Calculated properties

RPBE on r2SCAN geometries run on added Ir atom in a-TiB2, optimized from starting points in the largest free-volume pockets, avg. over sites (remark: the same calculation in r2SCAN missed its lab check; a learned potential made the glass; the glass settled further at some sites; an estimate, as the glass settled further at some sites; some hops end in hardly any well; single hops understate the barrier to diffusion) finished: E_sol at the saddle point of the easiest hop, referenced to bulk Ir = 1.00 eV
RPBE on r2SCAN geometries run on added Ga atom in a-NbN, optimized from starting points in the largest free-volume pockets, avg. over sites (remark: the same calculation in r2SCAN missed its lab check; a learned potential made the glass; other atoms move most in some hops; an estimate, as the glass settled further at some sites; single hops understate the barrier to diffusion) finished: E_sol at the saddle point of the easiest hop, referenced to bulk Ga = 3.24 eV
PBEsol on r2SCAN geometries run on an extra Zr atom in amorphous TaN, relaxed from the largest voids, mean over sites (remark: the same calculation in r2SCAN missed its lab check; a learned potential made the glass; an estimate, as the glass settled further at some sites; single hops understate the barrier to diffusion) finished: E_sol at the saddle point of the easiest hop, referenced to bulk Zr = 1.04 eV
r2SCAN run on an extra Si atom in amorphous Ta4N5, relaxed from the largest voids, mean over sites (remark: this method missed its lab check; a learned potential made the glass; an estimate, as the glass settled further at some sites; single hops understate the barrier to diffusion) finished: E_sol at the saddle point of the easiest hop, referenced to bulk Si = 1.76 eV
RPBE on r2SCAN geometries run on added Ti atom in a-Ru50Zr50, optimized from starting points in the largest free-volume pockets, avg. over sites (remark: not checked against measurements; a learned potential made the glass; some hops end in hardly any well) finished: E_sol at the saddle point of the easiest hop, referenced to bulk Ti = 1.02 eV
r2SCAN run on added Re atom in a-Ni55W45, optimized from starting points in the largest free-volume pockets, avg. over sites (remark: not checked against measurements; a learned potential made the glass; other atoms move most in some hops) finished: E_sol at the saddle point of the easiest hop, referenced to bulk Re = 2.81 eV
PBEsol on r2SCAN geometries run on added Y atom in a-W36Si14N50, optimized from starting points in the largest free-volume pockets, avg. over sites (remark: the same calculation in r2SCAN missed its lab check; a learned potential made the glass; some hops don't start from their lowest state; an estimate, as the glass settled further at some sites; single hops understate the barrier to diffusion) finished: E_sol at the saddle point of the easiest hop, referenced to bulk Y = -1.25 eV
r2SCAN run on an extra Mg atom in amorphous Ta36Si14N50, relaxed from the largest voids, mean over sites (remark: this method missed its lab check; a learned potential made the glass; some hops end in hardly any well; the glass settled further at some sites; an estimate, as the glass settled further at some sites; single hops understate the barrier to diffusion) finished: E_sol at the saddle point of the easiest hop, referenced to bulk Mg = 1.51 eV